Q: What does harmonic transition-state theory on rev-vdW-DF2 give for CH₃OH* dissociation to CH₂OH* and H* on the Rh(211) surface at a Cp precoverage of 1.7 nm⁻² (periodic surface cell of 1.78 square nanometres) (remark: this method missed its lab check on clean surfaces' barriers; the search may have missed a lower arrangement of the layer; any barrier to entering the layer is left out)?
A: The log₁₀ of the reaction probability per gas-surface collision at 300 °C, without blocking by the layer is -1.6.

Task: estimate the harmonic transition-state theory on RPBE//rev-vdW-DF2 result for Mo((CH₃)₃CN)2(N(CH₃)₂)2* → Mo((CH₃)₃CN)2(N(CH₃)₂)* + N(CH₃)₂* on Mo(321) at an B precoverage of 16.2 nm⁻² (periodic surface cell of 1.67 square nanometres) (remark: may be too fast, as any rise to the separated fragments isn't counted).
Answer: log10 of the reactive sticking probability at 300 °C -8.7

Q: What does harmonic transition-state theory on RPBE//rev-vdW-DF2 give for H₂O* dissociation to OH* and H* on the Ru(101̄5) surface at a Cp precoverage of 1.8 nm⁻² (periodic surface cell of 1.69 square nanometres) (remark: any barrier to entering the layer is left out)?
A: The log₁₀ of the reaction probability per gas-surface collision at 300 °C, without blocking by the layer is -6.4.